First-principles data

[r2SCAN+U] triclinic FeGa2SnO6 (P1): elastic constant (C11) = 342 GPa, elastic constant (C12) = 173 GPa, elastic constant (C13) = 122 GPa, elastic constant (C22) = 323 GPa, elastic constant (C23) = 113 GPa, elastic constant (C33) = 279 GPa